Crystal  Symmetry  Method  Result
V4FeIr5  P4/mmm  r²SCAN  NN Fe–Ir separation 2.63 Å; NN V–Ir separation 2.64 Å
ScTiSnN  P63mc  r²SCAN  NN Ti–N separation 2.14 Å; NN Sc–N separation 2.20 Å; NN Ti–Sn separation 2.94 Å
Dy2InGe2  P4/mbm  r²SCAN  Ge–Ge nearest-neighbor distance 2.51 Å; NN In–Ge separation 2.92 Å; NN Dy–Ge separation 2.95 Å
Ca5YTe6  C2/m  r²SCAN+rVV10  NN Y–Te separation 3.11 Å; NN Ca–Te separation 3.14 Å